Ru (ruthenium) (P6_3/mmc, hexagonal), ordered alloy with Cu on 1 of 16 Ru sites, neutral Ru15Cu supercell, space group P-6m2, uniaxial tension along [0001], all other stress components relaxed by RPBE (remark: not checked against measurements; earlier instabilities weren't tested; the pure host has one before its peak) -> theoretical tensile strength, taken at the first true-stress peak 29.5 GPa, engineering tensile strain at peak stress 12.5 %, change in ideal tensile strength relative to the pure host -25.9 %
amorphous InGaZnO_x (In/Ga/Zn molar ratio 1/1/2), O atom (neighbours Zn at 1.98 Å (which has 5 O), Zn at 2.03 Å (3 O), Ga at 2.05 Å (5 O), In at 2.09 Å (4 O); 2.38 Å from the defect) at an O vacancy with one H 4.7 Å away (charge 0; as H on metal; the missing O was bonded to 1 In and 2 Zn; the metals nearest to the vacant site are In at 1.6 Å, Zn at 2.2 Å, Zn at 2.4 Å, Zn at 3.1 Å and Ga at 3.4 Å) by r2SCAN (remark: a learned potential made the glass; it may ionize in a larger cell; this form is never the stable one in HSE06) -> site-projected s spin magnetisation (PAW sphere) 0.005 electrons, p-electron spin moment of the atom within its PAW sphere 0.080 electrons
reaction Si2Cl6* → 2 SiCl3* on Si-terminated CoSi2(111) precovered with 2.7 (EtCp) per nm², 1.49 nm² surface supercell by harmonic transition-state theory on optB88-vdW//rev-vdW-DF2 (remark: the same calculation in rev-vdW-DF2 missed its lab check on clean surfaces' barriers; only an estimate, as no saddle converged; may be too fast, as any rise to the separated fragments isn't counted) -> lg(k_fwd/s⁻¹) at 200 °C -12.5, lg(k_fwd/s⁻¹) at 300 °C -7.8, lg(k_fwd/s⁻¹) at 400 °C -4.5, log10 of the unblocked reaction probability per gas-surface encounter at 300 °C (no blocking by the layer) -19.7
gaseous SnMe2F, name: fluorodimethyltin by binary-encounter-Bethe (BEB) theory on G0W0 levels//ωB97X-D3(BJ) (remark: not checked against measurements) -> incident electron energy at maximum ionization cross section 73 eV
wurtzite gallium nitride, Li at an interstitial site paired with a Ca dopant on a Ga site (Li_{i}–Ca_{Ga}), global-minimum configuration found for each charge state by r2SCAN (remark: not checked against measurements) -> relaxation volume of the defect with charge 0 15.9 Å^3, dE_f/dε for biaxial strain in the (001) plane, tension positive, q = 0 -342 meV/%, strain derivative of the defect formation energy for uniaxial stress along [100] (tensile strain positive), charge state 0, minimum over defect orientations -119 meV/%, strain derivative of the defect formation energy for uniaxial stress along [100] (tensile strain positive), charge state 0, maximum over defect orientations -109 meV/%
heavily Si-doped InN (P6₃mc) at a doping level of 8.9×10²⁰ cm⁻³ (2.78% of In replaced), periodic neutral impurities, r2SCAN lattice of the undoped host, spin-orbit coupling neglected by TASK on r2SCAN geometries (remark: the same calculation in HSE06 missed its lab check) -> computed doping-induced band gap change between the host-like band edges -0.037 eV
O vacancy in the interfacial region between Al2O3 and the As-terminated GaAs(001) substrate, 4.7 Å deep in a-Al2O3 from interface 1 (top As-terminated (001) surface of GaAs), 2-fold Al-coordinated site by HISS (remark: one site in one model; a lower structure may be missing; the same calculation in HSE06 missed its lab check) -> effective electron correlation energy, U_eff, of the defect in charge state +1 -0.69 eV
adsorbate-free Mo(110), C atom (bonded to 2 H and 2 C) of intact adsorbed Si(nPr)(OMe)3, adsorbed at a surface density of 0.65 × 10¹⁴ per cm² by r2SCAN+rVV10 (remark: at best metastable, as a reacted form is lower) -> d_C-H 1.09 Å, length of the shortest carbon–carbon bond 1.52 Å, length of the longest carbon–carbon bond 1.54 Å, height relative to the topmost heavy atom of the surface before adsorption 5.4 Å
an antiparallel bilayer of Sb2Te3 in AbCaB BaCbA stacking, sites lettered from the bottom, anions in capitals by HSE06-D3(BJ) on r2SCAN+rVV10 geometries (remark: not checked against measurements; sensitive to the layer spacing, which this method didn't relax) -> energy relative to AbCaB CbAcB stacking 223.54 meV per unit cell
tetragonal germanium dioxide, missing Ge atom paired with a Si dopant on a Ge site (VGe–SiGe), charge -2, spin 1, about C1 symmetry, nucleus: Ge with 6 O at 1.85 to 1.91 Å, 1.91 Å from the atom with the most spin by DD-PBE0 on HSE06 geometries (remark: the isotropic part lacks core polarization) -> a_iso(⁷³Ge) 5.76 MHz, anisotropic ⁷³Ge hyperfine coupling constant b (A∥ = a + 2b) -0.12 MHz
HfZrO4 (HZO) (Pc, monoclinic), Y dopant on a Hf site paired with a N dopant on an O site (YHf–NO), ferroelectric orthorhombic phase with alternating (001) planes of Hf and Zr, q = +2, at the O site neighboring 2 Zr at 2.04–2.16 Å and 1 Hf at 2.13 Å by r2SCAN (remark: such values missed their lab check) -> initial-state O 1s BE shift vs. pristine bulk (one atom, 2.9 Å from defect center) -0.11 eV, initial-state O 1s BE shift vs. pristine bulk (one atom, 3.0 Å from defect center) 0.41 eV, initial-state O 1s BE shift vs. pristine bulk (one atom, 3.2 Å from defect center) 0.56 eV, initial-state O 1s BE shift vs. pristine bulk (one atom, 3.3 Å from defect center) 0.33 eV, initial-state O 1s BE shift vs. pristine bulk (one atom, 3.6 Å from defect center) -0.04 eV, initial-state O 1s core-level binding-energy shift relative to the perfect crystal (single atom 3.8 Å from the defect center, lower value of the 2 inequivalent sites at that distance) 0.30 eV
4H-SiC (11-20) surface with the remaining sites H-covered, reaction H(g) + CH3* → CH4(g) (abstraction by a radical) at a surface Si atom, H bonded to a neighbouring C, A = 1.07 nm² per cell by HSE06-D3(BJ)//r2SCAN+rVV10 with a ωB97M-V cluster correction (remark: r2SCAN+rVV10 missed its lab check on barriers) -> energy barrier measured from the adsorbed state 1.08 eV, saddle-point energy relative to the separated reactants 1.11 eV, backward barrier from the adsorbed products 2.03 eV, overall reaction barrier, maximum energy rise from any state to a subsequent state, including product desorption 1.11 eV
CdTe (space group F-43m) doped with 2.3×10²⁰ cm⁻³ Li occupying 1.56% of the Cd sublattice, without spin-orbit coupling, r2SCAN+rVV10 cell size and shape kept as before doping, periodically spaced neutral dopants by TASK on r2SCAN geometries (remark: the same calculation in HSE06 missed its lab check) -> ΔEBM (pristine host, rigid-band model, equal hole density) 0.161 eV, optical effective mass m*_opt (undoped host, rigid bands, same hole concentration) 0.604 m_e, unscreened Drude plasma frequency of the pure host with equivalent rigid-band hole doping 0.718 eV
low-cristobalite SiO2 (101) facet carrying trimethylsilyloxy groups at 2.4/nm² and OH at 2.4/nm², Hf atom (in a molecule with no bond to the surface; bonded to 4 O) of intact adsorbed Hf(OMe)4, adsorbed at a surface density of 0.61 × 10¹⁴ per cm² by HSE06 ΔSCF on r2SCAN+rVV10 geometries (remark: its lab check passed, but had no case like this; one of several forms of this termination; its calibration, in a metal, may not carry over; less sure for a transition metal in a compound) -> Hf 4f7/2 binding energy (referenced to the vacuum level of the adsorbate-free surface, calibrated to one measured line) 21.19 eV
O vacancy with added S near the amorphous HfO2/amorphous In2O3 interface, within non-crystalline HfO2, 5.4 Å from interface no. 1 by r2SCAN (remark: one site in one model; a metastable level in HSE06; includes a wider rearrangement of the stack; an unsure charge correction; the same calculation in HSE06 missed its lab check) -> (+3/+2) charge transition level above the VBM of amorphous In2O3 0.52 eV
zinc-blende ZnS (F-43m, cubic), Sn dopant on a Zn site (SnZn), charge 0, atom: Zn with 4 S at 2.33 to 2.34 Å, 4.1 Å from the defect by PBEsol ΔSCF on r2SCAN geometries (remark: such values missed their lab check, which had only other elements) -> ΔBE(Zn 2p) vs. defect-free bulk 0.04 eV